The (100) surface of epsilon-Cu3Sn (Pmmn) (4.3 Å film) was studied in PET-OMAD-S (machine-learned potential), where its surface energy equals 1.0 J/m². Within PBE+D3(BJ), F$_{\mathrm{O}}$ (4-fold site) in A-type La$_2$O$_3$ (1/18 substitution) (remark: doubtful: it includes the strain energy of another functional's geometry) is found to have a ΔE$_{sub}$ of 1.0 eV. A (11$\bar{2}$0) slab of PdFe (R$\bar{3}$m, no. 166) (film 5.3 angstroms in thickness) was studied in LDA, where its net magnetization equals 1.6 μ_B/atom. Within PW91, Ni$_3$Bi$_3$S$_8$ (R$\bar{3}$m, no. 166) is found to have a near-Fermi-level density of states (DOS, window half-width ≈ 0.4 eV) of 0.735 states/eV per atom. A (001) slab of scheelite-type WBaO$_4$ (I4$_1$/a, no. 88) (film 6.5 angstroms in thickness) was studied in PBE, where its electron affinity (EA) equals 2.2 eV. Hf$_2$N$_2$Se (P$\bar{3}$m1, no. 164) was studied in PBEsol, where its E$_{form}$ equals -1.8 eV per atom. Within PET-MAD-S 1.6 (machine-learned potential), Al$_2$Ga$_4$SbP$_2$N$_3$ (Pm, no. 6) (remark: doubtful: the cell and its end members may not have kept one structure) is found to have an enthalpy of mixing ΔH$_{mix}$ from the Pm end members Ga$_4$Al$_2$P$_3$N$_3$ and Ga$_4$Al$_2$Sb$_3$N$_3$ of 88.22 meV per atom. A slab model of the (010) surface of TiSi (thickness ~8 Å, Mo replacing the outermost Ti atoms) was studied in AM05, where its WF equals 4.0 eV. The (010) surface of orthorhombic CaCl2 (Pnnm) (12.8 Å film) was studied in HSE06@PBE, where its VBM depth below vacuum equals 8.8 eV. Within r2SCAN, a neutral H interstitial in Li2TaNbO6 (R3) (40-atom cell) is found to have a net magnetic moment of the simulation cell (spin only) of 1 μ_B and a maximum spin magnetic moment on a single atom of 0.301 μ_B. PtPd$_3$Ge$_4$ (Pm, no. 6) was studied in PBE, where its calculated electronic band gap equals 0.0 eV. Within PBEsol, Bi$_3$Fe$_4$V$_4$Sb (P$\bar{4}$3m, no. 215) is found to have a B$_0$ of 162 GPa. Within PBEsol, a (100) slab of MoNb$_3$CN$_2$ (I4mm, no. 107) (film 6.5 angstroms in thickness) is found to have a surface energy of 1.8 J/m². Neutral Pt$_{\mathrm{Zr}}$ (site 1 of 3) in PtZr$_3$S$_4$Te$_4$ (Pm, no. 6) (supercell size: 24 atoms) was studied in r2SCAN+D3(BJ), where its mean radial shift ⟨Δr⟩ of the defect's first neighbours (negative if inward) equals 0.031 angstrom and its maximum change in position of a host atom equals 0.391 angstrom. Within PBEsol, a (010) slab of BiCdO$_2$Br (P2$_1$/m, no. 11) (film 8.4 angstroms in thickness) is found to have a surface energy of 0.4 J/m². CoRuCuAl (I-4m2) was studied in r2SCAN, where its near-Fermi-level density of states (DOS, window half-width ≈ 0.4 eV) equals 0.592 states/eV per atom, its spin polarization around the Fermi energy equals -24.11 % and its maximum spin magnetic moment on a single atom equals 1.818 μ_B. Within HSE06@PBE, a 2D sheet of PbSeO$_3$ (P2$_1$/m, no. 11) (layer number N = 1) is found to have a calculated electronic band gap of 4.8 eV. Measurements on bulk PbSeO3 (P21/m) find a band gap of 3.17 eV. Within PBE+D3(BJ), a 2D sheet of SnSSe (C2/m, no. 12) (layer count 3) is found to have a cleaving energy of 0.4 J/m². Nb substituting for V in rock-salt VC (Fm-3m) (1 in 16) was studied in LDA, where its near-Fermi-level density of states (DOS, window half-width ≈ 0.4 eV) equals 0.555 states/eV per atom. Ga$_2$Ni$_5$FeN$_2$ (I4/mmm, no. 139) was studied in PET-OMat-S (machine-learned potential), where its Voigt–Reuss–Hill shear modulus equals 62.70 GPa, its Hill-averaged Young's modulus equals 169.7 GPa, its maximum zone-centre vibrational frequency of the computational cell equals 678.0 cm⁻¹, its enthalpy of mixing ΔH$_{mix}$ from the Pm$\bar{3}$m end members Fe$_3$GaN and Ni$_3$GaN equals -18.56 meV per atom, its ν$_{VRH}$ equals 0.353 and its polycrystalline longitudinal sound velocity equals 5.899 km s⁻¹. Within PBEsol, neutral N$_{\mathrm{i}}$ in ordered Ge$_{1.5}$Si$_{1.5}$N$_4$ (R3, no. 146) (supercell size: 28 atoms) is found to have a maximum change in position of a host atom of 0.715 angstrom. A 2D sheet of NbScS$_4$ (P2/m, no. 10) (layer count 3) was studied in PBEsol, where its near-Fermi-level density of states (DOS, window half-width ≈ 0.2 eV) equals 0.129 states/eV per atom. Al$_2$Ga$_3$P$_3$As$_2$ (Cm, no. 8) was studied in LDA (remark: doubtful: it includes the strain energy of another functional's geometry), where its E$_{form}$ equals -0.4 eV per atom. Within vdW-DF-C09, a (0001) slab of GaBa$_3$N$_3$ (P6$_3$/m, no. 176) (film 14.2 angstroms in thickness) is found to have an electron affinity (EA) of 1.8 eV.